First-principles data

r²SCAN ΔSCF gives an O atom (neighbours Ga at 1.82 Å (which has 4 O), Ga at 1.87 Å (3 O), In at 2.08 Å (5 O); 2.58 Å from the defect) at an O vacancy holding one H (charge -1; as H on metal; the missing O was bonded to 1 In and 2 Ga; nearest metals Ga at 1.6 Å, In at 1.6 Å, Ga at 2.2 Å, In at 3.1 Å and Ga at 3.6 Å) in InGaZnO4 (amorphous, quench rate = 3 K/ps) (remark: not checked against measurements; a learned potential made the glass; metals trap two of the electrons, and in HSE06 such forms are almost never as stable as charge +1; without the cell's charged background, about 0.2 eV higher per unit of positive charge) an O 1s XPS binding energy shift vs. the mean over O atoms in the defect-free film of 0.05 eV.